Calculations on an In atom (neighbours O at 2.03, 2.10, 2.13 and 2.18 Å; H at 1.94 Å; nearest metal In at 3.21 Å; 1.94 Å from the defect) at an O vacancy holding one H (charge -1; as H on metal; the missing O was bonded to 3 In and 1 Zn; nearest metals In at 1.7 Å, Zn at 2.0 Å, In at 2.5 Å, In at 2.7 Å and In at 2.8 Å) in reduced-density amorphous InGaZnO₄ (ρ = 5.53 g cm⁻³) with HSE06 on r²SCAN geometries (remark: such values missed their lab check, which had only other elements; a learned potential made the glass; it may ionize in a larger cell; metals trap two of the electrons, and in HSE06 such forms are almost never as stable as charge +1) yield a ¹¹⁵In nuclear quadrupole coupling constant (C_Q) of 226 MHz and an asymmetry η_Q of the quadrupole coupling tensor of 0.66.